Calculated properties

With DFT (r2SCAN), we obtain for a free-standing 2D crystal of TaS₂ a work function of 5.1 eV.